Calculated properties

crystal	space group	system	functional	greatest distance of the primary recoil atom from its original site for an initial kinetic energy of 6.91 eV [Å]	greatest distance of the primary recoil atom from its original site for an initial kinetic energy of 8.29 eV [Å]	greatest distance of the primary recoil atom from its original site for an initial kinetic energy of 9.95 eV [Å]	greatest distance of the primary recoil atom from its original site for an initial kinetic energy of 10.9 eV [Å]	greatest distance of the primary recoil atom from its original site for an initial kinetic energy of 11.9 eV [Å]	greatest distance of the primary recoil atom from its original site for an initial kinetic energy of 13.1 eV [Å]
gallium(III) antimonide	F-43m	antimony recoil atom, PKA bonded to 4 Ga, 144-atom supercell, T = 0 K, recoil about 3° off [111] and 68° from the direction to a bonded neighbor, impact parameter 2.3 Å with the Ga atom 4.5 Å ahead	r2SCAN molecular dynamics	2.47	2.75	3.14	3.57	5.79	5.83